We ran DFT (r2SCAN) on amorphous SiLaO$_{x}$ (Si:La = 65:35) (remark: a learned potential made the glass) and found that its static dielectric constant is 10.1.
We ran DFT (r2SCAN) on amorphous ZnWGaO$_{x}$ (Zn:W:Ga = 65:20:15) (remark: a learned potential made the glass) and found that its static dielectric constant is 11.6.
When amorphous Si69Al31 oxide is calculated with DFT (r2SCAN) (remark: a learned potential made the glass), the static dielectric constant is 4.61.
We ran DFT (r2SCAN) on amorphous Si-O-N (N/(N+O) = 0.56) (remark: a learned potential made the glass) and found that its static dielectric constant is 6.70.
When amorphous La95Hf5 oxide is calculated with DFT (r2SCAN) (remark: a learned potential made the glass), the static dielectric constant is 29.3.
When amorphous In20Ge10As6Se64 is calculated with DFT (r2SCAN) (remark: a learned potential made the glass), the static dielectric constant is 14.2.
When amorphous Ge30S50Se20 is calculated with DFT (r2SCAN) (remark: a learned potential made the glass), the static dielectric constant is 6.25.
We ran DFT (r2SCAN) on amorphous Ti60Pb40 oxide (remark: a learned potential made the glass) and found that its static dielectric constant is 28.5.
When amorphous Ge–Si–Te–Se (29 at.% Ge, 21 at.% Si, 42 at.% Te and 8 at.% Se) is calculated with DFT (r2SCAN) (remark: a learned potential made the glass), the static dielectric constant is 16.2.
When amorphous Al-Si-Y-O-N (cation ratio Al:Si:Y = 61:22:17, N/(N+O) = 0.5) is calculated with DFT (r2SCAN) (remark: a learned potential made the glass), the static dielectric constant is 11.0.
We ran DFT (r2SCAN) on amorphous Si90B10 oxynitride with 27% N (remark: a learned potential made the glass) and found that its static dielectric constant is 4.43.
When amorphous Si-B-O-N (cation ratio Si:B = 63:37, N/(N+O) = 0.27) is calculated with DFT (r2SCAN) (remark: a learned potential made the glass), the static dielectric constant is 4.35.